Computed values

Compound; Case; Theory; Remark; Shortest edge of the pseudocubic cell [Å]; Middle edge of the pseudocubic cell [Å]; Longest edge of the pseudocubic cell [Å]
antipolar orthorhombic (Pbca) Hf0.5Zr0.5O2 doped with 18.8 cat.% Dy, charge-compensated by oxygen vacancies on 4.69% of the O sites; stress-free, one quasi-random Hf13Zr13Dy6O61 cell; DFT (LDA); "not checked against measurements; the antipolar phase is strongly distorted; a more distorted form of the stress-free antipolar phase is lower"; 5.055; 5.097; 5.171
Pca2₁ ZrO2 with 6.25% Si on the cation sites; clamped to the polar phase's (001) plane at +2% biaxial strain, in its own lowest orientation, one quasi-random Zr30Si2O64 cell; DFT (LDA); "not checked against measurements; the best-oriented polar phase is strongly distorted"; 4.936; 5.104; 5.342
HfO2 in the orthorhombic Pbcn structure with 3.12% Ba on the cation sublattice and 1.56% charge-compensating vacancies on the O sublattice; clamped to the polar phase's (001) plane at -1% biaxial strain, in its own lowest orientation, one quasi-random Hf31BaO63 cell; DFT-PBEsol; not checked against measurements; 4.970; 5.196; 5.666
monoclinic (P21/c) HfO2 with Nd on 6.25% of the cation sites and compensating vacancies on 1.56% of the O sites; stress-free, one quasi-random Hf30Nd2O63 cell; r²SCAN+rVV10; not checked against measurements; 5.112; 5.219; 5.271
Sr-doped tetragonal (P42/nmc) Hf0.5Zr0.5O2 with Sr on 6.25% of cation sites and compensating vacancies on 3.12% of O sites; clamped to the polar phase's (111) plane at 0% biaxial strain, in its own lowest orientation, one quasi-random Hf15Zr15Sr2O62 cell; DFT (LDA); "not checked against measurements; the tetragonal cell is distorted, and is tetragonal only on average"; 5.079; 5.087; 5.098
tetragonal (P42/nmc) Hf0.5Zr0.5O2 with Ca on 3.12% of the cation sites and compensating vacancies on 1.56% of the O sites; clamped to the polar phase's (001) plane at -3% biaxial strain, in its own lowest orientation, one quasi-random Zr16Hf15CaO63 cell; DFT-PBEsol; not checked against measurements; 4.888; 5.088; 5.213
non-polar Pbcn phase of HfO2; stress-free; r²SCAN+rVV10; -; 4.901; 5.204; 5.713
antipolar orthorhombic (Pbca) Hf0.5Zr0.5O2 doped with 6.25 cat.% Ti; stress-free, one quasi-random Hf15Zr15Ti2O64 cell; DFT-PBEsol; not checked against measurements; 4.987; 5.044; 5.216
antipolar orthorhombic Pbca HfO2 with 4.69% uncompensated O vacancies on the O sites; stress-free, Hf32O61 cell; DFT-r2SCAN; not checked against measurements; 5.002; 5.034; 5.233
Sc-doped m-HfO2 (P21/c), 12.5 cat% Sc, with 3.12% compensating O vacancies; clamped to the polar phase's (001) plane at -2% biaxial strain, in its own lowest orientation, one quasi-random Hf28Sc4O62 cell; DFT-PBEsol; not checked against measurements; 4.927; 5.098; 5.351
Y/F co-substituted tetragonal Hf0.5Zr0.5O2 of space group P42/nmc, with Y on 6.25% of cation sites and F on 3.12% of anion sites; stress-free, one quasi-random Hf15Zr15Y2O62F2 cell; r²SCAN+rVV10; not checked against measurements; 5.085; 5.094; 5.199
m-phase Hf0.5Zr0.5O2 (P21/c) containing lutetium at 12.5% and niobium at 12.5% of all cations; stress-free, one quasi-random Hf12Zr12Lu4Nb4O64 cell; DFT (LDA); not checked against measurements; 5.065; 5.167; 5.221